Q: What does RPBE//rev-vdW-DF2 give for SiFI2* -> SiFI* + I* on RhSi(011) with the MnP structure, Si-terminated, in the b < a < c setting (remark: not checked against measurements)?
A: The ΔE of reaction with adsorbates at infinite separation is -0.36 eV.